First-principles data

Task: estimate the PBE result for InGaN₂ (P3m1).
Answer: lowest zone-center optical phonon frequency (negative if imaginary) 105.2 1/cm

Q: What does PET-OMat-S (machine-learned potential) give for In₇AlN₇As (Pm)?
A: The lowest zone-center optical phonon frequency (negative if imaginary) is 41.62 1/cm.